{"formula": "monoclinic WBaAs3", "sg": "C2/m, monoclinic", "case": "at 4.5 GPa", "xc": "r2SCAN+SOC", "electronic density of states near the Fermi level (within about 0.2 eV) [states/eV per atom]": 0.316}
{"formula": "AuAs", "sg": "Imma", "case": "on the lattice of AuP", "xc": "DFT-PBEsol", "electronic density of states near the Fermi level (within about 0.2 eV) [states/eV per atom]": 0.037}
{"formula": "monoclinic Ga3AlSc4", "sg": "Cm, monoclinic", "xc": "DFT-PBEsol", "electronic density of states near the Fermi level (within about 0.2 eV) [states/eV per atom]": 0.993}
{"formula": "tetragonal Ru3Ti2Ta", "sg": "P4/mmm, tetragonal", "xc": "vdW-DF3-opt1", "electronic density of states near the Fermi level (within about 0.2 eV) [states/eV per atom]": 0.616}
{"formula": "Mo2CuGa", "sg": "Pmmm", "case": "on the lattice of V2CuGa", "xc": "optPBE-vdW", "electronic density of states near the Fermi level (within about 0.2 eV) [states/eV per atom]": 0.530, "average v_F [10⁵ m/s]": 5.535}
{"formula": "rhombohedral Pb3Sn2Si3", "sg": "R3m, rhombohedral", "xc": "revTPSS", "electronic density of states near the Fermi level (within about 0.2 eV) [states/eV per atom]": 0.430}
{"formula": "δ-SnAu", "sg": "P6_3/mmc, hexagonal", "xc": "MS1", "electronic density of states near the Fermi level (within about 0.2 eV) [states/eV per atom]": 0.309, "average v_F [10⁵ m/s]": 11.41}
{"formula": "tetragonal Sn2GaAg", "sg": "P4/mmm, tetragonal", "xc": "HISS", "electronic density of states near the Fermi level (within about 0.2 eV) [states/eV per atom]": 0.315, "average v_F [10⁵ m/s]": 11.26}
{"formula": "tetragonal ScLaP", "sg": "I4/mmm, tetragonal", "xc": "LAK", "electronic density of states near the Fermi level (within about 0.2 eV) [states/eV per atom]": 1.107}
{"formula": "rhombohedral Ge6SiC", "sg": "R3m, rhombohedral", "xc": "DFT-r2SCAN", "electronic density of states near the Fermi level (within about 0.2 eV) [states/eV per atom]": 0.059}
{"formula": "LaIr", "sg": "Cmcm", "xc": "vdW-DF", "electronic density of states near the Fermi level (within about 0.2 eV) [states/eV per atom]": 0.261, "average v_F [10⁵ m/s]": 2.631}
{"formula": "tetragonal Ru3NbTaZr", "sg": "P4mm, tetragonal", "xc": "DFT-r2SCAN", "electronic density of states near the Fermi level (within about 0.2 eV) [states/eV per atom]": 0.867, "directionally averaged bare plasma frequency [eV]": 4.597, "bare in-plane plasma frequency ω_p,ab [eV]": 4.464, "c-axis Drude plasma frequency [eV]": 4.850, "bulk resistivity × MFP, directional mean [10⁻¹⁶ Ω m²]": 9.584, "in-plane ρλ product [10⁻¹⁶ Ω m²]": 10.93}